copper scandium gallium oxide (Cu$_2$ScGaO$_4$) (P-31m); PBEsol (remark: doubtful: it includes the strain energy of another functional's geometry); ΔE vs. P-3m1 order 5.202 meV atom⁻¹
Hf4CNS2 (P-31m); vdW-DF (remark: doubtful: it includes the strain energy of another functional's geometry); ΔE vs. P-3m1 order -14.16 meV atom⁻¹